Computed values

CeHf3Si4 [Pm], +0.5% uniaxial strain along [100]
functional: SevenNet-l3i5 (machine-learned potential)
elastic strain energy: 0.257 meV/atom
axial stress under uniaxial loading (tensile positive): 0.891 GPa

Fe4Co [Fmmm], +1.5% uniaxial strain along [100]
functional: MEAM (force field)
elastic strain energy: 0.886 meV/atom
axial stress under uniaxial loading (tensile positive): 1.602 GPa